* CH₃CH(CH₂)OH* dissociation to CH₃C(CH₂)OH* + H* at the (0001) surface of ruthenium: optB88-vdW//rev-vdW-DF2 (remark: not checked against measurements) ΔE of reaction with adsorbates at infinite separation -0.31 eV
* SiOCH model surface of methylated a-SiO₂ (2.8 Si-CH₃/nm², 1.4 OH/nm²), reaction O-H* + Ru(cymene)(chd) → O-Ru(chd)(cymene·H)* (Ru(cymene)(chd) = (1,3-cyclohexadiene)(p-cymene)ruthenium) at a full inhibitor layer of bis(dimethylamino)dimethylsilane (bound by SiMe2(NMe2)2 + H* → SiC4H12N* + C2H7N; 0.7 per nm²), cell footprint 1.45 nm²: optB88-vdW//r²SCAN+rVV10 (remark: not checked against measurements; one patch of a glass that a learned potential made; the slab may have a lower form) reaction energy to the adsorbed products, relative to the separated reactants -0.18 eV
* a-Al₂O₃ with an OH site density of 7.2 sites/nm², reaction O-H* + Mo(PhEt)2 → O-Mo(PhEt)(PhEt·H)* (Mo(PhEt)2 = bis(ethylbenzene)molybdenum) at a full inhibitor layer of bis(dimethylamino)dimethylsilane (bound by SiMe2(NMe2)2 + H* → SiC4H12N* + C2H7N; 1.8 per nm²), less one molecule per cell,, cell footprint 1.11 nm²: r²SCAN+rVV10 (remark: not checked against measurements; one patch of a glass that a learned potential made; the slab has a lower form) reaction energy to the adsorbed products, relative to the separated reactants -0.25 eV
* surface reaction Al(N(CH₃)₂)3F(ads) → Al(N(CH₃)₂)3(ads) + F(ads) on Al₃Ta(110) with Al termination: rev-vdW-DF2 (remark: this method puts whole depositions too far uphill) ΔE of reaction with adsorbates at infinite separation -0.11 eV
* otherwise hydrogen-covered, 2×1-reconstructed (001) surface of silicon, reaction SnH2* → Sn* + H2(g) (elimination from an adsorbed fragment; the group's H leaves with one of its own H atoms) bridging neighbouring atoms of two dimers in one row (Si and Si), calculated in a cell of 2.36 square nanometers: HSE06-D3(BJ)//r²SCAN+rVV10 with a CCSD(T) cluster correction (remark: not checked against measurements) reaction energy to the separated products 0.15 eV, reaction energy (to the adsorbed products, before desorption) 0.48 eV
* the reaction AlH(acac)* → AlH* + acac* on Rh(111), acac: acetylacetonate: r²SCAN+rVV10//rev-vdW-DF2 (remark: this method puts whole depositions too far uphill; the slab's lower magnetic state isn't used) ΔE of reaction with adsorbates at infinite separation 1.41 eV
* Ta(CH₃)₃* dissociation into Ta(CH₃)₂* + CH₃* on the nitrogen-terminated (101̄1) surface of ε-TaN: r²SCAN+rVV10//rev-vdW-DF2 (remark: this method puts whole depositions too far uphill) ΔE of reaction with adsorbates at infinite separation -0.45 eV
* ScCl(ads) → Sc(ads) + Cl(ads) on mixed Al/Sc-terminated Al₃Sc(111): optB88-vdW//rev-vdW-DF2 (remark: this method puts whole depositions too far uphill) ΔE of reaction with adsorbates at infinite separation 1.01 eV
* bond cleavage in adsorbed SiHF₂ yielding SiHF* + F* on the Mo/Si termination of tetragonal MoSi₂(110): r²SCAN+rVV10//rev-vdW-DF2 (remark: not checked against measurements) ΔE of reaction with adsorbates at infinite separation 0.35 eV
* β-Si₃N₄(0001) passivated by 6.0 NH₂ and 6.0 NH per nm², etch step (*N)2(*NH)Si(NH2) + HBr(g) → (*N)2(*NH)SiBr + NH3(g) (HBr replacing NH2), simulation cell with a 1.50 nm² cross-section parallel to the surface: RPBE//r²SCAN+rVV10 (remark: not checked against measurements) reaction energy ΔE = E(separated products) − E(separated reactants) -0.41 eV, reaction energy from the separated reactants to the adsorbed products, before desorption -0.44 eV, desorption energy of the volatile product 0.02 eV
* CH₂CHCH(ads) → CHCHCH(ads) + H(ads) on NiSi(111) with mixed Ni/Si termination: optB88-vdW//rev-vdW-DF2 (remark: not checked against measurements) ΔE of reaction with adsorbates at infinite separation -0.37 eV
* SiH₄* → SiH₃* + H* on Si-terminated CoSi₂(111) with 16.1 Si/nm² preadsorbed, 1.12 nm² of surface per periodic cell: RPBE//rev-vdW-DF2 (remark: not checked against measurements) ΔE of reaction with adsorbates at infinite separation -0.77 eV
* Mo(CH₂CHCH₂)* + O* → Mo(CH₂CHCH)* + OH* step on the (110) surface of Mo: optB88-vdW//rev-vdW-DF2 (remark: this method puts whole depositions too far uphill) ΔE of reaction with adsorbates at infinite separation 0.88 eV
* formation of Al(N(CH₃)₂)* and Cl* from Al(N(CH₃)₂)Cl* on the RhAl(110) surface terminated by aluminum and rhodium: optB88-vdW//rev-vdW-DF2 (remark: this method puts whole depositions too far uphill) ΔE of reaction with adsorbates at infinite separation 0.55 eV
* the reaction AlH3F* → AlH3* + F* on W(110): optB88-vdW//rev-vdW-DF2 (remark: this method puts whole depositions too far uphill) ΔE of reaction with adsorbates at infinite separation 0.95 eV
* the reaction CH2NC* → CH2* + CN* on Cu(111): r²SCAN+rVV10//rev-vdW-DF2 (remark: not checked against measurements) ΔE of reaction with adsorbates at infinite separation 0.04 eV
* otherwise hydrogen-terminated Si(001) 2x1 surface, reaction Ge2H6(g) → GeH3* + GeH3* (dissociative adsorption; GeH3 goes to the Si atom and GeH3 to the Ge atom) at the two atoms of one dimer (bare Si and bare Ge), cell cross-section 2.36 nm² parallel to the surface: HSE06-D3(BJ)//r²SCAN+rVV10 (remark: not checked against measurements; other bonds change too; the product isn't quite the equation's) energy of reaction, from isolated reactants to product -1.28 eV
* decomposition of surface-bound SiH to H* and Si* on Si-terminated Mo₅Si₃ (110): optB88-vdW//rev-vdW-DF2 (remark: not checked against measurements) ΔE of reaction with adsorbates at infinite separation 0.08 eV
* decomposition of surface-bound SiH₃SiH to SiH₃* and SiH* on Ru/Si-terminated CsCl-type RuSi (110): optB88-vdW//rev-vdW-DF2 (remark: not checked against measurements; a bond is so stretched that an adsorbate may be little more than its pieces) ΔE of reaction with adsorbates at infinite separation 0.11 eV
* a-Si:H with 10 at.% H (H₁₂Si₁₀₈ model), reaction Si-H + H2O → Si-OH + H2 of one molecule with one Si-H bond, at one 1.5 Å bond picked for a low transition state, with the attacked Si bonded to H at 1.50, Si at 2.32, Si at 2.37 and Si at 2.38 Å, and the leaving H to 1 Si: rev-vdW-DF2 on r²SCAN+rVV10 geometries (remark: the same calculation in r2SCAN+rVV10 missed its lab check on reaction energies; a learned potential made the glass; some cells of the glass have a lower form) reaction energy (relative to the gas-phase molecule and pristine glass, by-product in the gas phase, negative if exothermic) -0.62 eV
* hydrogenated amorphous silicon carbon nitride (SiCN:H) with 39 at.% H (model composition Si₃₆N₂₂C₂₈H₅₄), reaction Si-C + CH3OH → Si-OCH3 + H-C of one molecule with one Si-C bond, one representative site, d(Si–C) = 1.89 Å, attacked Si bound to 3 N + 1 C, leaving C to 2 H + 2 Si, ∠Si–C–X = 107°, 110°, 115°: r²SCAN on r²SCAN+rVV10 geometries (remark: the same calculation in r2SCAN+rVV10 missed its lab check on reaction energies; the glass is a bond-switching model) energy of reaction from the separated gas molecule and glass, negative when energetically favored 0.65 eV
* the reaction SiH3SiH2SiH2* → SiH3SiH2* + SiH2* on Si-terminated PtSi(011) (axes b < a < c): RPBE//rev-vdW-DF2 (remark: not checked against measurements) ΔE of reaction with adsorbates at infinite separation -0.28 eV
* the reaction CNH* → NH* + C* on Ir(111): rev-vdW-DF2 (remark: not checked against measurements) ΔE of reaction with adsorbates at infinite separation -0.30 eV
* AlN(0001) with 75% of the surface Al atoms bearing NH₂ and 25% bearing NH₃, reaction N-H* + Ru(tmm)(CO)3 → N-Ru(CO)3(tmm·H)* (with one of the surface's NH2 pulled off it and onto the Ru in the product's settled form, so that the unit has no bond to the surface; Ru(tmm)(CO)3 = tricarbonyl(trimethylenemethane)ruthenium), cell footprint 1.00 nm²: r²SCAN+rVV10 (remark: not checked against measurements; a product has no bond to the surface, and might desorb; other bonds change too; the polar slab has an unscreened field) energy change from isolated reactants to adsorbed products, surface annealed 1.47 eV